- ordered KW1.5Mo1.5Te3 [P-6, No. 174]: r2SCAN+rVV10 bulk modulus B 37 GPa
- MnO2 [P-31m, No. 162]: DFT-r2SCAN bulk modulus B 250 GPa; vs observed: MnO2 (pyrolusite, P42/mnm): bulk modulus = 260 GPa (isothermal)
- Gd2CoGa8 [P4/mmm, No. 123]: DFT-r2SCAN bulk modulus B 84 GPa
- VMoCo2 [Fm-3m, No. 225]: DFT-r2SCAN bulk modulus B 223 GPa
- beta′-MgAg: DFT-PBE bulk modulus B 64 GPa; vs observed: bulk modulus = 67.6 GPa (beta', single crystal, 150 K, from single-crystal elastic constants)
- KLaAl2Si2 [P-3m1]: DFT-r2SCAN bulk modulus B 48 GPa
- CdSbS2Br [C2/m, No. 12]: DFT-r2SCAN bulk modulus B 33 GPa
- Sc2S3 [Fddd], no spin: DFT-r2SCAN bulk modulus B 62 GPa
- Gd2Pd4PtHg [Pmmm, No. 47]: DFT-r2SCAN bulk modulus B 127 GPa
- chalcopyrite ZnGeAs2: r2SCAN+rVV10 bulk modulus B 73 GPa
- Tm2Te3 [R-3m, No. 166], without spin polarization: r2SCAN+rVV10 bulk modulus B 28 GPa
- CsMoO2N [Pbcm, No. 57]: DFT-r2SCAN bulk modulus B 22 GPa
- NiRh2Sn2 [P-6m2, No. 187]: DFT-r2SCAN bulk modulus B 166 GPa
- Na2PdSb2 [Cmcm, No. 63]: r2SCAN+rVV10 bulk modulus B 26 GPa
- CeOF2 [Pnma, No. 62]: DFT-r2SCAN bulk modulus B 62 GPa
- HfIrSi [Pnma, No. 62]: DFT-PBE bulk modulus B 213 GPa